With DFT (PBEsol), we obtain for In_{Al} in Ga3AlO6 in R3 (on 1 of 4 sublattice sites) an energy of substitution of 4.4 eV.
With DFT (PBEsol), we obtain for Hg_{Al} in AlInMgO4 in R3m (on 1 of 4 sublattice sites) an energy of substitution of 8.1 eV.
With MACE-MPA-0 (machine-learned potential), we obtain for O_{P} in gallium phosphide in P3m1 (on 1 of 18 sublattice sites) an energy of substitution of -1.2 eV.
With DFT (PBEsol), we obtain for Br_{O} (site 6 of 6) in ZnMgO2 in P3m1 (on 1 of 18 sublattice sites) (remark: doubtful) an energy of substitution of 3.2 eV.